First-principles data

TeSeO4 (No. 26)
functional: DFT (PBEsol)
remark: doubtful: it includes the strain energy of another functional's geometry
energy of mixing from SeO2 and TeO2 in the Pmc21 structure: -10.20 meV/atom

Te3SeO8 (No. 6)
functional: r2SCAN+D3(BJ)
remark: doubtful: the cell and its end members may not have kept one structure
energy of mixing from SeO2 and TeO2 in the Pmc21 structure: 1.630 meV/atom

TeSe3O8 (No. 6)
functional: DFT-LDA
remark: doubtful: it includes the strain energy of another functional's geometry
energy of mixing from SeO2 and TeO2 in the Pmc21 structure: -0.427 meV/atom